Calculated properties

DFT-PBE predicts that P-site Ge (site 3 of 3) in tetragonal zinc phosphide (1 in 16) has a calculated electronic gap between occupied and empty levels of 0.000 eV.

DFT-PBEsol predicts that a thin film exposing the (0001) face of vanadium disilicide (about 10 Å thick, with Ta for the outermost V) (remark: doubtful) has a DOS near E_F (about ±0.2 eV) of 0.690 states/eV per atom.

rev-vdW-DF2 gives tetragonal FeMnSe2 (P-4m2) a magnetization M of 0.8 μ_B/atom.

DFT-PBE gives a (11-20)-oriented surface of hcp rhenium (9.7 Å film) an electron work function of 4.4 eV. In the lab, it shows a work function of 5.08 eV (single crystal, (11-20) face, clean surface, field emission).